Formula, System, Functional, Calculated band gap [eV]
LaNiCuSi2, "film, in (100) orientation,, approximately 8 Å thick, indexed in the unit cell of the ordered structure", HISS+SOC, 0.00